Simulation summary

| formula | space group | case | theory | remark | result |
|---|---|---|---|---|---|
| Li₂O₄SiZn | Pmn2₁, #31 | 300 K | DFT (r2SCAN) | - | κ_lat 15 W m-1 K-1; κ_L (isotopically pure) 16 W m-1 K-1; lattice thermal conductivity including grain-boundary scattering (100 nm grains) 7.6 W m-1 K-1; lattice thermal diffusivity α_L 5.5 mm²/s; C_V per unit volume 2.79 MJ/(m³ K); heat-capacity-weighted mean anharmonic linewidth relative to frequency (%) 1.1 |
| scheelite-type NaO₄Tc | - | valence-band holes | r²SCAN with spin–orbit coupling | - | 900 K Seebeck coefficient when doped to 1e+18 carriers per cubic centimeter 888 μV/K; 900 K Seebeck coefficient when doped to 1e+19 carriers per cubic centimeter 690 μV/K; 900 K Seebeck coefficient when doped to 1e+20 carriers per cubic centimeter 492 μV/K; 900 K Seebeck coefficient when doped to 1e+21 carriers per cubic centimeter 295 μV/K |
| K₂P₂Si | Ibam, #72 | valence-band holes | HSE06 with spin–orbit coupling | - | 900 K Seebeck coefficient when doped to 1e+18 carriers per cubic centimeter 710 μV/K; 900 K Seebeck coefficient when doped to 1e+19 carriers per cubic centimeter 512 μV/K; 900 K Seebeck coefficient when doped to 1e+20 carriers per cubic centimeter 314 μV/K; 900 K Seebeck coefficient when doped to 1e+21 carriers per cubic centimeter 122 μV/K |
| Ba₂S₄Ti | Pnma, #62 | - | r²SCAN and r²SCAN+rVV10 | - | largest ω_LO among the polar modes 505 cm⁻¹ |
| AlCu₂InTe₄ | I4̄, #82 | - | r²SCAN+rVV10 | - | root mean square atomic displacement (Cu, ∥ c, 298 K) 0.128 angstrom; rms displacement of Cu perpendicular to c at 298 K 0.132 angstrom; root mean square atomic displacement (In, ∥ c, 298 K) 0.116 angstrom; rms displacement of In perpendicular to c at 298 K 0.116 angstrom; root mean square atomic displacement (Al, ∥ c, 298 K) 0.109 angstrom; rms displacement of Al perpendicular to c at 298 K 0.110 angstrom |
| NdTm3S6 | P21/m | - | DFT (r2SCAN) | - | formation energy from the elements -2.42 eV per atom |
| As₂Be₂Mg | P3̄m1, #164 | valence-band holes | r²SCAN with spin–orbit coupling | The undoped crystal's own electrons and holes change the coefficient by 10 μV/K or more up to 10¹⁸ per cm³ at 900 K, and the second set's often at heavier doping and lower temperature too. Those values hang on the gap, and on giving electrons and holes the same relaxation time. r2SCAN usually makes a gap too narrow. HSE06 gives these bands a gap of 0.84 eV | (S²σ/τ)_max at T = 300 K 5.1 ×10¹⁰ W/(m K² s); (S²σ/τ)_max at T = 600 K 18 ×10¹⁰ W/(m K² s); (S²σ/τ)_max at T = 900 K 36 ×10¹⁰ W/(m K² s) |
| RuV₃Zr₂ | P6₃/mmc, #194 | - | DFT (r2SCAN) | - | vibrational free energy F_vib at T = 50 K 35 meV atom⁻¹; vibrational free energy F_vib at T = 100 K 32 meV atom⁻¹; vibrational free energy F_vib at T = 200 K 17 meV atom⁻¹; vibrational free energy F_vib at T = 298 K -8 meV atom⁻¹; vibrational free energy F_vib at T = 600 K -129 meV atom⁻¹; vibrational free energy F_vib at T = 1000 K -349 meV atom⁻¹ |
| Ac2(CN2)S2 | C2/m | at 600 K | DFT (r2SCAN) | - | third- to second-order force ratio F_3/F_2 in percent at classical thermal displacements 22; percentage contribution of four-phonon processes to the scattering of heat-carrying phonons 10; percentage contribution of tunneling to thermal conductivity 7 |
| Al₂SnTe | I4̄2d, #122 | - | r²SCAN+rVV10 and r²SCAN | - | hole–LO-phonon Fröhlich coupling α_h 0.232; polaron binding energy for holes 7.4 meV; average LO phonon energy 32 meV |
| InSbTe2 | R3m | - | HSE06 with spin–orbit coupling | - | carrier concentration n = p in the undoped material at 300 K 2.4e+19 per cm³; carrier concentration n = p in the undoped material at 600 K 4.1e+19 per cm³; carrier concentration n = p in the undoped material at 900 K 7.1e+19 per cm³ |
| Al₃F₁₂NaRb₂ | P2₁/m, #11 | - | DFT (r2SCAN) | - | frequency of the highest phonon mode 791 cm⁻¹; highest Γ-point LO phonon wavenumber 791 cm⁻¹; mean phonon frequency 315 cm⁻¹; Debye temperature Θ_D based on the mean phonon frequency ⟨ω⟩ 604 K; largest phonon band gap 13 cm⁻¹; zero-point energy 58.6 meV atom⁻¹ |
| Mg2GaSbN4 | Pmn21 | at 600 K | DFT (r2SCAN) | - | κ_L along a 33 W m-1 K-1; LTC along the b-axis 20 W m-1 K-1; κ_L along c 27 W m-1 K-1 |
| Al₂CaO₇Sb₂ | R32, #155 | 600 K | DFT (r2SCAN) | - | frequency ω at which the normalized cumulative κ_L of 100 nm grains reaches 50% 61 cm⁻¹; frequency ω at which the normalized cumulative κ_L of 100 nm grains reaches 90% 225 cm⁻¹ |
| O₆PdTeTi | P3̄1c, #163 | - | DFT (r2SCAN) | - | vibrational free energy F_vib at T = 50 K 71 meV atom⁻¹; vibrational free energy F_vib at T = 100 K 70 meV atom⁻¹; vibrational free energy F_vib at T = 200 K 62 meV atom⁻¹; vibrational free energy F_vib at T = 298 K 47 meV atom⁻¹; vibrational free energy F_vib at T = 600 K -34 meV atom⁻¹; vibrational free energy F_vib at T = 1000 K -195 meV atom⁻¹ |
| GaV4S8 | F-43m | - | DFT (r2SCAN) | - | per-axis rms displacement of Ga atoms from equilibrium at 298 K 0.076 angstrom; per-axis rms displacement of V atoms from equilibrium at 298 K 0.079 angstrom; per-axis rms displacement of S atoms from equilibrium at 298 K 0.080 angstrom |